Computed values

At the PET-OMAD-S (machine-learned potential) level, Pt3Pd (I4/mmm) (+1.5% biaxial strain in the (001) plane) shows a strain energy of 3.089 meV per atom and an avg. in-plane stress (+ = tension) of 2.159 GPa.

According to PBEsol, trigonal SnTi2Sr3O9 (P-3m1, #164) (-2.4% axial strain in the [11-20] direction) has a strain energy of 5.878 meV per atom and a longitudinal stress in uniaxial tension (+) or compression (−) of -6.404 GPa.

At the MACE-MPA-0 (machine-learned potential) level, CdZnS2 (P3m1) (-1% biaxial strain in the (0001) plane) shows a strain energy of 1.561 meV per atom and an avg. in-plane stress (+ = tension) of -1.096 GPa.

According to LDA, triclinic Ge3Se4O2 (P1, #1) (-1.2% biaxial strain parallel to (010)) has a strain energy of 1.476 meV per atom and an avg. in-plane stress (+ = tension) of -0.903 GPa.

According to r²SCAN, monoclinic AuAgBa2Sb2 (Pc, #7) (-0.5% axial strain in the [100] direction) has a strain energy of 0.136 meV per atom and a longitudinal stress in uniaxial tension (+) or compression (−) of -0.277 GPa.

According to rVV10, triclinic I8BrCl3 (P1, #1) (-2.25% biaxial strain parallel to (100)) has a strain energy of 2.531 meV per atom and an avg. in-plane stress (+ = tension) of -0.494 GPa.

At the PET-OMat-S+D3(BJ) (machine-learned potential) level, ZrSe2 (R-3m) (-0.75% biaxial strain in the (0001) plane) shows a strain energy of 1.127 meV per atom and an avg. in-plane stress (+ = tension) of -0.950 GPa.

At the LDA level, rock-salt PbTe (Fm-3m, #225) (+2.25% axial strain in the [110] direction) shows a strain energy of 2.582 meV per atom and a longitudinal stress in uniaxial tension (+) or compression (−) of 1.139 GPa.

At the PET-OMAD-S (machine-learned potential) level, cubic MgO (Fm-3m, #225) (+2% axial strain in the [001] direction) shows a strain energy of 2.670 meV per atom and a longitudinal stress in uniaxial tension (+) or compression (−) of 4.406 GPa.

At the PET-OMAD-S (machine-learned potential) level, rhombohedral SnPb3MgS5 (R3m, #160) (uniaxial [0001] strain of -3.6%, laterally clamped) shows a strain energy of 8.805 meV per atom and a longitudinal stress in uniaxial tension (+) or compression (−) of -3.331 GPa.

According to r²SCAN, zinc-blende MgTe (-2% axial strain in the [110] direction) has a strain energy of 1.694 meV per atom and a longitudinal stress in uniaxial tension (+) or compression (−) of -0.809 GPa.

At the PBEsol level, rhombohedral TiBaO3 (R3m, #160) (+0.8% biaxial strain parallel to (11-20)) shows a strain energy of 1.342 meV per atom and an avg. in-plane stress (+ = tension) of 2.062 GPa.

According to MACE-MPA-0 (machine-learned potential), tetragonal ScSbSe (P4/nmm, #129) (+3% axial strain in the [001] direction) has a strain energy of 6.243 meV per atom and a longitudinal stress in uniaxial tension (+) or compression (−) of 2.592 GPa.

At the PET-MAD-S 1.6 (machine-learned potential) level, tetragonal InBN2 (P-4m2, #115) (+0.75% biaxial strain parallel to (110)) shows a strain energy of 1.226 meV per atom and an avg. in-plane stress (+ = tension) of 2.641 GPa.

At the PBEsol level, tetragonal BiIn2Pt4Ti4Sb (I-4, #82) (+4.5% axial strain in the [110] direction) shows a strain energy of 18.11 meV per atom and a longitudinal stress in uniaxial tension (+) or compression (−) of 6.628 GPa.

According to PET-OMat-S (machine-learned potential), cubic BiNiLa (F-43m, #216) (+3.6% [001]/[110] shear strain) has a strain energy of 2.603 meV per atom and a shear stress of 0.902 GPa.